DFT results

HfO2(001) (monoclinic, aminated, 3.8 bridging NH2 + 3.8 bridging OH per nm²), surface Hf atom (bonded to 5 O and N, and to Cl of the adsorbate; 1.3 Å below the adsorbate-free surface's top heavy atom; one of 2 alike) beside intact adsorbed HfCl4, coverage 0.95 per nm² | r2SCAN ΔSCF on r2SCAN+rVV10 geometries (remark: its lab check passed, but had no case like this; the surface is metastable, as it has a lower form; less sure for a transition metal in a compound) | EB(Hf 4f7/2) − EB(substrate Hf 4f7/2): -0.24 eV | initial-state contribution to the substrate-referenced hafnium 4f7/2 binding-energy shift: -0.36 eV | final-state component of the Hf 4f7/2 CLS (referenced to the substrate line): 0.12 eV